{"formula": "unmodified tungsten (110)", "case": "ordered monolayer of the amine C6H7N (R-NH2 → RNH2*, R = phenyl), 4.72 molecules/nm², 2 per cell", "xc": "optB88-vdW on rev-vdW-DF2 geometries", "remark": "not checked against measurements", "energy change per molecule on reaction of the gas with the uncoated surface (negative if energy is released) [eV]": -1.20}
{"formula": "organosilicate glass (SiCOH) with two methyl groups to three Si (modelled as Si27C18O45H54)", "case": "reaction Si-CH3 + H2S → Si-SH + CH4 of one molecule with one Si-CH3 bond, at one 1.85 Å bond picked as typical, with the attacked Si bonded to 3 O and 1 C, and the leaving C to 3 H and 1 Si at angles of 108°, 112° and 113° to the bond", "xc": "PBE0-D3(BJ) on r2SCAN+rVV10 geometries", "remark": "barely checked against measurements; the glass is a bond-switching model; probably about 0.2 eV too low, to judge by coupled cluster on molecules", "TS energy (relative to the isolated molecule and bare glass) [eV]": 2.35, "E_a (from the molecule's lowest state next to the bond) [eV]": 2.67}
{"formula": "Si3≡Si• dangling bond near the HfO₂/Si(001) interface", "case": "0.7 Å into the Si from interface 2, the lower (001) face of Si against HfO2, total charge +1, reaction: Si-H + H in a bond of the channel → bare Si + H2", "xc": "HISS + transition-state theory with a kT/h prefactor", "remark": "one path at one site in one model; the same calculation in HSE06 missed its lab check", "log10 k_f (k_f in s⁻¹, ZPE-corrected) at 125 °C": 0.5, "log10 k_f (k_f in s⁻¹, ZPE-corrected) at 400 °C": 5.8, "log10 of the backward rate constant in s⁻¹, including ZPE correction, at 125 °C": 7.1, "log10 of the backward rate constant in s⁻¹, including ZPE correction, at 400 °C": 9.7}
{"formula": "adsorbed CHCHCHC on Ru(0001) with preadsorbed O at 11.8 atoms/nm²", "case": "cell cross-section 1.02 nm^2", "xc": "rev-vdW-DF2", "shortest C–Ru bond length between adsorbate and surface [angstrom]": 1.95, "longest C–C bond in the adsorbed species [angstrom]": 1.44, "longest C–H bond in the adsorbed species [angstrom]": 1.10}